Crystal & Symmetry & System & Theory & Atomic volume [Å³ per atom] \\
\hline
Si5C & P3m1 & +0.8% biaxial strain in the (0001) plane & optPBE-vdW & 17 \\